DFT results

crystal & symmetry & theory & result \\
\hline
Sr1 Zn4 & Cmcm & r²SCAN & ε$_{1}$ at 633 nm -13; imaginary relative permittivity (2nk) at 633 nm 15 \\
As8 Hf5 Sc3 & R-3m & r²SCAN & Fermi-level density of states g(E$_{F}$) in the presence of SOC 0.40 per eV per atom \\